crystal	space group	case	method	remark	result
ScMnSi	P4/nmm	-	DFT (PBEsol)	-	volume 15 A^3/atom
FeCo₅Pd	R3m	-	DFT (PBEsol)	-	density of states within about 0.2 eV of the Fermi energy 1.075 states/eV per atom; degree of spin polarisation around EF -64.37 %; maximum site-projected spin moment 2.450 μB
Hf2WSi2	P4/mbm	(100) surface, 13.2 Å film	MS-PBEl	-	density of states within about 0.2 eV of the Fermi energy 0.628 states/eV per atom
RbHgF₂Br (1 1 0)	P2₁/m	film thickness 15.6 Å	HSE06 hybrid DFT	-	ionization potential (IP) 7.7 eV
Cd3Zn5Se4Te4	R3m	-	DFT (PBEsol)	-	heat of formation -0.5 eV atom⁻¹
ScAlO₃ perovskite	Pnma	Ta_Al defect, 1 of 8 replaced	HISS	doubtful: differences from other cells or methods may come from unequal k-meshes, smearings or other settings	maximum site-projected spin moment 0.775 μB
TcBr₃	Pmmn	v_Br⁰ defect (site 1 of 4), cell size N_atoms = 32	MGGAC	-	density of states within about 0.4 eV of the Fermi energy 0.846 states/eV per atom
HfZrSn₂S₈	P2/m	Cuᵢ⁰ defect, cell size N_atoms = 24	rVV10	doubtful	total spin moment ms of the cell 0.350 μB; maximum site-projected spin moment 0.032 μB
SrZnBiH	P3m1	v_Sr⁰ defect, cell size N_atoms = 36	DFT-LDA	-	theoretical largest energy gap near the Fermi level 0.373 eV; theoretical E_gap (HOMO-LUMO) 0.000 eV
HfVS₂Se₂	-	Te_Se defect (next to 2 Hf and 1 V) in a sheet, 1 of 12 replaced	r2SCAN meta-GGA	doubtful	work function 6.0 eV
Y₆In₂N (1 1 1)	Fm3̄m	film thickness 16.6 Å	DFT (PBEsol)	-	work function 3.6 eV
CsScHgF₆	P312	Hᵢ⁰ defect, cell size N_atoms = 27	r2SCAN meta-GGA	doubtful: a reported test of magnetic order or of stability may not show what is said of it	maximum host-atom displacement Δr_max 1.375 Å